Calculated properties

* hafnium tin oxide (Hf3SnO8) (space group No. 12): GAM (remark: without LO-TO splitting) highest zone-center phonon 750 cm⁻¹
* Hf1 S2 Se2 Sn1 (space group No. 8), -4.5% uniaxial strain along [001]: rVV10 lowest optical phonon at the zone centre (negative if imaginary) 49.02 cm⁻¹
* C1 N2 Nb2 W1 (space group No. 38), +4.5% shear strain between [010] and [001]: DFT-PBEsol lowest optical phonon at the zone centre (negative if imaginary) 157.2 cm⁻¹
* H2 Hf1 Se1 (space group No. 160): DFT (r2SCAN) hole mass (harmonic mean over directions) 0.689 m_e, shear modulus (Hill average) 77.26 GPa, Young's modulus (Hill average) 189.7 GPa, elastic constant C11 248.2 GPa, elastic constant C12 72.46 GPa, elastic constant C13 40.56 GPa
* AuZn2 intermetallic (space group No. 12): DFT (r2SCAN) density of states within about 0.4 eV of the Fermi level 0.234 states/eV per atom, highest zone-centre vibration of the computed cell 199.2 cm⁻¹
* CoSn2 intermetallic (space group No. 140), +1.5% uniaxial strain along [110]: DFT-PBEsol lowest optical phonon at the zone centre (negative if imaginary) 103.3 cm⁻¹
* sodium silver oxide (NaAgO2) (space group No. 15): SevenNet-l3i5+D3(BJ) (machine-learned potential) volume 15.1 Å³ per atom
* La1 Sb1 Sc1 Te1 (space group No. 160): DFT (r2SCAN) density of states within about 0.2 eV of the Fermi level 0.478 states/eV per atom, mean Fermi velocity 5.324 10⁵ m/s, Drude plasma energy (mean over directions) 3.791 eV, Drude plasma energy (in the basal plane) 3.710 eV, Drude plasma energy (along c) 3.946 eV, resistivity times mean free path, ρλ (mean over directions) 20.52 10⁻¹⁶ Ω m²
* Hg2ZnSSe2 (space group Imm2), on the lattice of Cd2ZnSSe2: HISS+SOC calculated band gap 0.95 eV
* Zr2PdN (space group R3m): DFT-PBEsol bulk modulus 177 GPa
* hafnium zirconium nitride (Hf2ZrN2) (space group No. 160): hybrid DFT (HSE06) (remark: doubtful: it includes the strain energy of another functional's geometry) formation energy -1.45 eV per atom
* rubidium rhodium telluride (RbRhTe2) (space group No. 166): DFT-PBEsol formation energy -0.60 eV per atom
* AgCuAl intermetallic (space group No. 69): DFT-PBEsol volume 15.1 Å³ per atom
* tantalum ruthenium antimonide (TaRu2Sb) (space group No. 123): hybrid DFT (HSE06) density of states within about 0.2 eV of the Fermi level 0.528 states/eV per atom, mean Fermi velocity 4.888 10⁵ m/s
* lutetium indium tungsten oxide (LuInW2O8) (space group No. 164), on the lattice of ScInW2O8: HSE12s calculated band gap 4.80 eV
* LaScNi2Sn2 (space group P-3m1), at 3 GPa: HISS density of states within about 0.2 eV of the Fermi level 0.284 states/eV per atom
* scandium indium aluminum nitride (ScIn2AlN4) (space group No. 82): DFT-PBEsol bulk modulus 153 GPa
* NbZn2Ga intermetallic (space group No. 123), -1.5% uniaxial strain along [100]: DFT (r2SCAN) lattice constant c 3.998 Å, density 8.192 g/cm³, mean distance to the nearest neighbour 2.728 Å, shortest distance from Ga to its first shell of neighbours 2.728 Å, longest distance from Ga to its first shell of neighbours 2.791 Å, mean transverse strain 0.410 %
* lead tin telluride (Pb7SnTe8) (space group No. 123): v2-sregTM electron effective mass 0.15 electron masses
* calcium zinc telluride (CaZnTe2) (space group No. 162): PET-OMat-S (machine-learned potential) volume 29.1 Å³ per atom
* Ba2LaTaO6 (space group R-3): vdW-DF2 volume 17.3 Å³ per atom
* Sc2InGaN4 (space group R3m), +2.4% uniaxial strain along [0001], other dimensions held: hybrid DFT (HSE06) calculated smallest direct gap 2.508 eV
* MgIrAgAl intermetallic (space group No. 216), on the lattice of MgIrRhAl: DFT (r2SCAN) density of states within about 0.2 eV of the Fermi level 0.303 states/eV per atom, mean Fermi velocity 9.513 10⁵ m/s, Drude plasma energy (mean over directions) 7.597 eV, resistivity times mean free path, ρλ (mean over directions) 9.038 10⁻¹⁶ Ω m²
* strontium bismuth selenide (Sr2Bi2Se7) (space group No. 74): hybrid DFT (HSE06) calculated band gap 0.00 eV
* B4 Co2 La1 Ru2 Y1 (space group No. 21), +1.5% uniaxial strain along [100]: DFT (LDA) density of states within about 0.2 eV of the Fermi level 0.261 states/eV per atom
* potassium sodium silver selenide (KNaAg2Se2) (space group No. 164): SCAN calculated smallest direct gap 0.300 eV
* Pt4 S1 Se3 (space group No. 121): DFT (r2SCAN) electron effective mass 0.75 electron masses
* copper nickel silicide (CuNi2Si) (space group No. 123): DFT (r2SCAN) resistivity from phonons at 300 K (in the basal plane) 13.25 μΩ cm, resistivity from phonons at 300 K (along c) 7.261 μΩ cm, electron-phonon coupling constant λ 0.287, electrons' mean free path at 300 K 8.791 nm
* Nb2VMn (space group Fm-3m): PBEsol+SOC density of states within about 0.2 eV of the Fermi level 1.071 states/eV per atom
* NaO3 (space group Imm2): DFT-PBEsol lowest optical phonon at the zone centre (negative if imaginary) 162.8 cm⁻¹
* WGaAl2 intermetallic (space group No. 139): MACE-MPA-0 (machine-learned potential) lowest optical phonon at the zone centre (negative if imaginary) 109.3 cm⁻¹
* hafnium titanium platinum antimonide (HfTi2Pt4Sb4) (space group No. 121): DFT-PBEsol shear modulus (Hill average) 48.64 GPa, Young's modulus (Hill average) 130.0 GPa, elastic constant C11 183.9 GPa, elastic constant C12 110.1 GPa, elastic constant C13 107.7 GPa